Computed values

[PET-OMat-S (machine-learned potential)] monoclinic BaMgAu2Zn (C2, No. 5): Hill-averaged shear modulus GH = 13.79 GPa, VRH Young's modulus = 37.69 GPa, largest normal-mode wavenumber at the simulation cell's Brillouin-zone center = 255.3 cm^-1, ΔE vs. I-4m2 order = 5.696 meV atom⁻¹, Poisson's ratio (Hill) = 0.367, polycrystalline longitudinal sound velocity = 2.807 km/s
[GFN1-xTB (tight binding)] cubic GaP (Pa-3, No. 205): Hill-averaged shear modulus GH = 39.74 GPa, VRH Young's modulus = 98.71 GPa, C11 = 120.0 GPa, C12 = 35.71 GPa, C44 = 38.22 GPa, Poisson's ratio (Hill) = 0.242 [expt.: GaP (F-43m): shear modulus = 56.5 GPa, Young's modulus = 140 GPa, Poisson's ratio = 0.305 (298 K)]
[PET-MAD-S 1.6 (machine-learned potential)] cubic Rb2CaHgF6 (Fm-3m, No. 225): Hill-averaged shear modulus GH = 19.01 GPa, VRH Young's modulus = 51.22 GPa, C11 = 96.16 GPa, C12 = 35.65 GPa, C44 = 13.80 GPa, Poisson's ratio (Hill) = 0.347
[SevenNet-l3i5+D3(BJ) (machine-learned potential)] tetragonal Mg2GeTe4 (I-42m, No. 121) (remark: doubtful: it relaxed to a cell whose proportions differ from the given one's by over 8%): Hill-averaged shear modulus GH = 8.65 GPa, VRH Young's modulus = 23.26 GPa, C11 = 32.07 GPa, C12 = 15.66 GPa, C13 = 27.27 GPa, C33 = 39.47 GPa
[MACE-MPA-0 (machine-learned potential)] orthorhombic Ti5Cu6Al (Immm, No. 71): Hill-averaged shear modulus GH = 26.94 GPa, VRH Young's modulus = 75.11 GPa, Poisson's ratio (Hill) = 0.394, polycrystalline longitudinal sound velocity = 4.953 km/s, transverse sound velocity vt of the polycrystalline aggregate = 2.071 km/s, θD^el = 287.6 K
[PET-OMat-S (machine-learned potential)] hexagonal YNi2Ge (P63/mmc, No. 194): Hill-averaged shear modulus GH = 46.71 GPa, VRH Young's modulus = 121.4 GPa, C11 = 200.0 GPa, C12 = 94.16 GPa, C13 = 63.03 GPa, C33 = 115.6 GPa
[MACE-MPA-0 (machine-learned potential)] Ta3Ni4 (I4/mmm): Hill-averaged shear modulus GH = 72.62 GPa, VRH Young's modulus = 190.8 GPa, C11 = 215.2 GPa, C12 = 148.5 GPa, C13 = 128.6 GPa, C33 = 304.4 GPa
[GGA-PBEsol] trigonal CsGeBiCl6 (P312, No. 149): Hill-averaged shear modulus GH = 3.76 GPa, VRH Young's modulus = 10.29 GPa, C11 = 22.54 GPa, C12 = 15.74 GPa, C13 = 9.69 GPa